r2SCAN meta-GGA gives a Ga atom (neighbours O at 1.83, 1.85 and 1.90 Å; H at 1.57 Å; nearest metal Zn at 3.05 Å; 1.57 Å from the defect) at an O vacancy holding two H (charge +2; as one H on metal and a hydroxyl; the missing O was bonded to 1 In, 1 Ga and 1 Zn; nearest metals Ga at 2.1 Å, Zn at 2.5 Å, In at 2.7 Å, Zn at 3.3 Å and Ga at 3.5 Å) in amorphous In-Ga-Zn oxide (In:Ga:Zn = 1:3:6) (remark: such values missed their lab check; a learned potential made the glass) a ⁷¹Ga quadrupolar coupling constant C_Q of 20.5 MHz and a quadrupolar asymmetry of 0.88.
r²SCAN+rVV10 predicts that one triplet O2 molecule in BPSG (Si28B6P4O75 model, Si:B:P = 14:3:2) (at one cell's bottleneck, in a ring of 4 Si, 1 B, 2 P and 7 O atoms, centred 1.82 Å from the nearest atom of the undisturbed glass, closest contact O to O 2.43 Å) (remark: not checked against measurements; the glass is a bond-switching model; the search can miss sites where the gas takes an electron or reacts) has an E_a for permeation (highest transition state on the easiest route through the glass vs. the free gas) of 1.03 eV, an E_a for diffusion (highest transition state on the easiest route through the glass vs. the most stable site) of 1.32 eV and a ΔZPE (permeation barrier) of 0.06 eV.
r2SCAN meta-GGA predicts that a Zn atom (bonded to 5 O at 1.94 to 2.29 Å) in amorphous indium gallium zinc oxide with an atomic ratio of In:Ga:Zn = 3:1:2 (defect-free, quenched sample 2) (remark: such values missed their lab check; a learned potential made the glass) has a ⁶⁷Zn NQCC (C_Q) of 25.9 MHz and a quadrupolar asymmetry of 0.69.
r²SCAN+rVV10 with HSE06 band edges gives the point defect S_O in alpha-tin monoxide (in the growth that favours it most, with chemical potentials relative to the elements of -1.04 eV for S and -2.93 eV for O) (remark: an unsure finite-size correction; not checked against measurements) a formation energy at the VBM for charge state 0 of 1.53 eV and a defect formation enthalpy with the Fermi energy at midgap of 1.53 eV.